Computed values

Crystal & Case & Functional & Remark & ⁷¹Ga C_Q [MHz] \\
\hline
InGaZnO$_{4}$ in the amorphous state & Ga atom (bonded to 5 O; to 4 O without the defect; 3.22 Å from the defect) at an O vacancy holding one H (charge +1; as H on metal; the missing O was bonded to 2 Ga and 2 Zn; nearest metals Zn at 1.7 Å, Ga at 1.7 Å, Ga at 2.3 Å, Zn at 2.6 Å and Zn at 3.6 Å) & LAK on r2SCAN geometries & such values missed their lab check; a learned potential made the glass & 30.2 \\